Calculated properties

Crystal  System  Theory  Remark  Result
1,2,4-triazole adsorbed on hydroxylated anatase TiO2(001), with 4.7 terminal OH per nm²  coverage 0.78 per nm², intact  r2SCAN+rVV10  the real surface's reconstruction is left out  adsorption-induced deformation energy of the surface 0.80 eV; ΔE_def of the adsorbate 0.06 eV; interaction term of the adsorption energy, with adsorbate and surface in their deformed geometries -1.99 eV; non-local van der Waals contribution to the adsorption energy -0.29 eV
Ta(NMe2)5 adsorbed on θ-TaN(0001), with a full layer of NH in the places of the next N  coverage 1.12 per nm², intact  r2SCAN+rVV10  an idealized termination  adsorption-induced deformation energy of the surface 0.01 eV; ΔE_def of the adsorbate 0.04 eV; interaction term of the adsorption energy, with adsorbate and surface in their deformed geometries -0.94 eV; non-local van der Waals contribution to the adsorption energy -0.87 eV
EtI adsorbed on Si(100)-(2×1), with one H on each dimer atom  coverage 0.85 per nm², intact  r2SCAN+rVV10  -  adsorption-induced deformation energy of the surface 0.01 eV; ΔE_def of the adsorbate 0.00 eV; interaction term of the adsorption energy, with adsorbate and surface in their deformed geometries -0.31 eV; non-local van der Waals contribution to the adsorption energy -0.23 eV
hexafluorobutadiene adsorbed on TiN(111), with a full layer of NH in the places of the next N  coverage 1.08 per nm², intact  r2SCAN+rVV10  an idealized termination  adsorption-induced deformation energy of the surface 0.02 eV; ΔE_def of the adsorbate 0.06 eV; interaction term of the adsorption energy, with adsorbate and surface in their deformed geometries -0.57 eV; non-local van der Waals contribution to the adsorption energy -0.40 eV
SiMe3(OH) adsorbed on hydroxylated α-Al2O3(0001), with 15.3 bridging OH per nm²  coverage 0.73 per nm², intact  r2SCAN+rVV10  -  adsorption-induced deformation energy of the surface 0.08 eV; ΔE_def of the adsorbate 0.07 eV; interaction term of the adsorption energy, with adsorbate and surface in their deformed geometries -1.09 eV; non-local van der Waals contribution to the adsorption energy -0.30 eV
MeCHO adsorbed on Si0.5Ge0.5(100)-(2×1), with one H on each dimer atom  coverage 0.82 per nm², intact  r2SCAN+rVV10  one random arrangement of the alloy; at best metastable, as a reacted form is lower in r2SCAN+rVV10  adsorption-induced deformation energy of the surface 0.01 eV; ΔE_def of the adsorbate 0.01 eV; interaction term of the adsorption energy, with adsorbate and surface in their deformed geometries -0.34 eV; non-local van der Waals contribution to the adsorption energy -0.19 eV
SiMe3Cl adsorbed on amorphous Si3N4 with 4.3 NH2 and 4.3 NH per nm²  coverage 0.86 per nm², intact  r2SCAN+rVV10  one small patch, and a learned potential made the glass; the surface is metastable, as it has a lower form  adsorption-induced deformation energy of the surface 0.01 eV; ΔE_def of the adsorbate 0.01 eV; interaction term of the adsorption energy, with adsorbate and surface in their deformed geometries -0.55 eV; non-local van der Waals contribution to the adsorption energy -0.30 eV
NEt3 adsorbed on amorphous HfO2 with 6.7 OH per nm²  coverage 0.84 per nm², intact  r2SCAN+rVV10  one small patch, and a learned potential made the glass  adsorption-induced deformation energy of the surface 0.23 eV; ΔE_def of the adsorbate 0.22 eV; interaction term of the adsorption energy, with adsorbate and surface in their deformed geometries -1.56 eV; non-local van der Waals contribution to the adsorption energy -0.68 eV
1,2,4-triazole adsorbed on α-cristobalite SiO2(101) with 2.4 OSiMe3 and 2.4 OH per nm²  coverage 0.61 per nm², intact  r2SCAN+rVV10  distant slab atoms move, so it may depend on the cell's size; one of several forms of this termination  adsorption-induced deformation energy of the surface 0.24 eV; ΔE_def of the adsorbate 0.02 eV; interaction term of the adsorption energy, with adsorbate and surface in their deformed geometries -1.16 eV; non-local van der Waals contribution to the adsorption energy -0.33 eV
phenol adsorbed on Ru(0001), with a full layer of H in fcc hollows  coverage 0.99 per nm², intact  r2SCAN+rVV10  -  adsorption-induced deformation energy of the surface 0.00 eV; ΔE_def of the adsorbate 0.00 eV; interaction term of the adsorption energy, with adsorbate and surface in their deformed geometries -0.70 eV; non-local van der Waals contribution to the adsorption energy -0.49 eV
SiMe3Cl adsorbed on diamond(100)-(2×1), with one H on each dimer atom  coverage 0.99 per nm², intact  r2SCAN+rVV10  -  adsorption-induced deformation energy of the surface 0.00 eV; ΔE_def of the adsorbate 0.00 eV; interaction term of the adsorption energy, with adsorbate and surface in their deformed geometries -0.35 eV; non-local van der Waals contribution to the adsorption energy -0.29 eV
atomic chlorine on the bare Rh(111) surface  coverage 1.01 per nm²  r2SCAN+rVV10  -  adsorption-induced deformation energy of the surface 0.10 eV; interaction term of the adsorption energy, with adsorbate and surface in their deformed geometries -3.88 eV; non-local van der Waals contribution to the adsorption energy -0.20 eV; adsorption-induced change in zero-point energy 0.03 eV; highest harmonic ν̃ of the adsorbate 266 cm⁻¹